Calculated properties

* FeCoS$_3$ (No. 36): DFT-r2SCAN net magnetization 0.0 Bohr magnetons per atom
* CrCdCs$_2$Br$_6$ (No. 139): r2SCAN+U+rVV10 net magnetization 0.4 Bohr magnetons per atom
* ZnAuCoNb (No. 99): DFT-r2SCAN net magnetization 0.0 Bohr magnetons per atom
* NbRuRhGa (F-43m): DFT-r2SCAN net magnetization 0.2 Bohr magnetons per atom
* OsRhLi$_4$O$_6$ (No. 5): DFT-r2SCAN net magnetization 0.0 Bohr magnetons per atom
* PuLiK$_2$Br$_6$ (No. 14): r2SCAN+rVV10 net magnetization 0.5 Bohr magnetons per atom
* Pu$_3$BiK$_4$O$_{12}$ (No. 139): DFT-r2SCAN net magnetization 0.2 Bohr magnetons per atom
* TaNpNa$_2$N$_4$ (No. 10): DFT-r2SCAN net magnetization 0.0 Bohr magnetons per atom
* CdBa$_2$Li$_2$ (No. 71): DFT-r2SCAN net magnetization 0.0 Bohr magnetons per atom
* Ca2CuO2Br2 (I4/mmm): r2SCAN+rVV10 net magnetization 0.0 Bohr magnetons per atom
* CuPtFe$_2$ (No. 65): DFT-r2SCAN net magnetization 1.6 Bohr magnetons per atom
* wilhelmkleinite (ZnFe$_2$As$_2$O$_{10}$H$_2$): r2SCAN+U net magnetization 0.0 Bohr magnetons per atom
* GdCrOS2 (C2/m): DFT-r2SCAN net magnetization 0.0 Bohr magnetons per atom
* CoZnGe$_2$O$_6$ (No. 14): r2SCAN+U net magnetization 0.0 Bohr magnetons per atom
* InNiF$_6$ (No. 2): r2SCAN+U net magnetization 0.1 Bohr magnetons per atom
* K$_2$Np$_3$O$_{14}$Se$_2$ (No. 2): r2SCAN+U net magnetization 0.0 Bohr magnetons per atom
* Al$_{16}$Fe$_7$Zr$_6$ (No. 225): DFT-r2SCAN net magnetization 0.1 Bohr magnetons per atom
* CsFe2F6 (Pnma): r2SCAN+U net magnetization 0.0 Bohr magnetons per atom
* CuPt$_8$Fe$_2$ (No. 12): DFT-r2SCAN net magnetization 0.8 Bohr magnetons per atom
* CuFe$_3$Ti$_4$ (No. 123): DFT-r2SCAN net magnetization 0.1 Bohr magnetons per atom
* Mo$_2$PuSi$_2$C (No. 123): DFT-r2SCAN net magnetization 0.0 Bohr magnetons per atom
* C$_{12}$H$_{10}$CuN$_{12}$ (No. 2): r2SCAN+rVV10 net magnetization 0.0 Bohr magnetons per atom
* Ba20Ru11IrO48 (Pm): DFT-r2SCAN net magnetization 0.0 Bohr magnetons per atom
* MnRbSbSe$_3$ (No. 36): r2SCAN+rVV10 net magnetization 0.0 Bohr magnetons per atom